GeSi7 [Cm, monoclinic], +3.6% equibiaxial strain in (001), other strain components zero; PBEsol (remark: doubtful: the gap is so narrow that the bands may be inverted); electron effective mass m*: 0.27 m_0